First-principles data

tin germanide (Sn5Ge9) (Imm2), Al_{Sn} defect (site 3 of 5), 1 out of 10
functional: DFT-r2SCAN
DOS within ~0.4 eV of EF: 0.142 states/eV per atom

LaRh2B2N (I4/mmm)
functional: DFT-PBEsol
mean atomic volume: 12.3 Å3/atom

CaY2Au2CuIn3 (Amm2)
functional: PET-OMat-S (machine-learned potential)
ΔHf: -0.65 eV atom⁻¹

Pb8Se3TeS4 (Pm)
functional: DFT-PBEsol
mean atomic volume: 27.7 Å3/atom